Simulation summary

optB88-vdW run on Ba2Pd2SeTe in C2/m, no. 12 (remark: doubtful: it includes the strain energy of another functional's geometry) finished: ΔE_mix vs. P63/mmc BaPdTe and P63/mmc BaPdSe = 7.995 meV/atom
PBEsol run on As4BeSi2Zn in I-4, no. 82 finished: volume = 20.0 Å3/atom
PET-MAD-S 1.6 (machine-learned potential) run on BaMgSr in F-43m, no. 216 (remark: without LO-TO splitting) finished: highest optical phonon frequency at Γ = 146 cm⁻¹
r2SCAN run on GeMn3 in I4/mmm, no. 139, +1% biaxial strain in the (100) plane, other dimensions held (remark: not the ground state) finished: density of electronic states g(E) within roughly 0.2 eV on either side of the Fermi level = 0.625 states/eV per atom, mean Fermi velocity ⟨vF⟩ = 3.606 10⁵ m/s, spin polarisation near the Fermi level = -10.28 %, maximum local spin moment = 3.388 μB, strain energy = 54.01 meV/atom, ⟨σ∥⟩ (tension positive) = -11.52 GPa [expt.: unstrained GeMn3 (D0_22, I4/mmm): ordered moment = 3.3 μB (for Mn, 298 K, composition Mn3.4Ge, site I, alternative solution)]